{"compound": "Al1 Bi1 Ni2 Ti2", "space_group": "I-42d", "system": "(110) facet, 6.2-Å-thick slab", "method": "SOGGA", "work function [eV]": 4.10}
{"compound": "Ni2AgSi", "space_group": "P4/mmm", "system": "(110) surface, 9.7 Å film", "method": "DFT-LDA", "work function [eV]": 4.91}
{"compound": "Co1 In5", "space_group": "I4/mcm", "system": "(100) facet, 3.5-Å-thick slab", "method": "GGA-PBEsol", "work function [eV]": 3.73}
{"compound": "Ir1 O4 Ru1", "space_group": "I41md", "system": "(110) facet, 8.9-Å-thick slab", "method": "optPBE-vdW", "work function [eV]": 6.04}